## gas-phase reaction HfCl4 + Si(NH2)4 → Hf(NH2)Cl3 + SiCl(NH2)3, second reactant: a molecular model of an amino group; surface modeled: silicon nitride
CCSD(T)//ωB97X-D3(BJ) results
remark: not checked against measurements; the pair has a much lower bound form, so the molecule may stay on the site instead
reaction enthalpy ΔHr (298 K): 36.6 kJ/mol